Computed values

crystal	symmetry	system	functional	E_f [eV/atom]	observed
ZrPtSi	Pnma	-	r2SCAN	-1.2	-
Tb3P2S	Immm	-	r2SCAN+rVV10	-2.1	-
Ba₄Nb₂O₉	P6₃/m	-	r2SCAN	-3.1	-
TiPo	P6₃/mmc	-	r2SCAN	-0.4	-
CaCu5-type lanthanum pentanickel	-	-	r2SCAN	-0.2	formation enthalpy = -161.4 kJ/mol (298 K, Al solution calorimetry)
InSbSe	Pm	-	r2SCAN	-0.4	-
CuAu-ordered CuInTe2	P-4m2	-	r2SCAN+rVV10	-0.3	CuInTe2 (I-42d): formation enthalpy = -107.1 kJ/mol
palmierite-type strontium orthovanadate	-	-	r2SCAN	-3.1	-
ε-silver vanadium oxide	-	-	HSE06	-2.0	-
Sc₂Se₅O₁₃	P1̄	-	r2SCAN	-1.6	-
chalcopyrite copper gallium diselenide	-	-	r2SCAN+rVV10	-0.6	formation enthalpy = -316.6 kJ/mol
LaSc₁₅W₁₆N₄₈	R3	-	r2SCANh	-1.1	-
IrGa₄Al	I4/mcm	-	r2SCAN	-0.3	-
Pb₃Ti₂O₇	Cmc2₁	-	r2SCAN+rVV10	-2.3	-
Hf₂CoPd	Fm3̄m	-	r2SCAN	-0.4	-
calcium tetraboride (CaB₄)	Pnma	-	r2SCAN	-0.4	-
Zr₃₅Ti₃₆TaAl₃₆	R3̄m	no spin	r2SCAN	-0.4	-
Al₇CrW₁₂O₄₈	P1	-	r2SCAN	-2.6	-
luzonite-type In₀.₇₅Ga₀.₂₅As	P4̄3m	-	r2SCAN	-0.4	-
Fe₇Ge₃	C2/m	-	r2SCAN+rVV10	0.0	-
BiNi₂ScO₆	R3	-	r2SCAN	-1.8	-
Ta3AsTe3	P63/m	-	r2SCAN	-0.5	-
K₄CrO₄	P1̄	-	r2SCAN	-1.9	-
LuBi₂₃Ge₂O₄₀	P1	-	r2SCANh	-1.4	-
ReTeSe	P1̄	-	r2SCAN	-0.3	-
Ta₂RhH₂	I4/mmm	-	r2SCAN	-0.3	-
CuB4O7	Cmcm	-	r2SCAN+U+rVV10	-2.3	-
Ti₉C₂N₄	P3̄c1	-	PBEsol	-1.3	-
BaLa₂ZnS₅	I4/mcm	-	r2SCAN	-2.2	-
Sc₅O₂	C2/c	-	r2SCAN	-1.8	-
magnesium heptaboride (MgB₇)	Imma	-	PBEsol	-0.1	-
alpha′-FeCo	-	-	r2SCAN	-0.2	-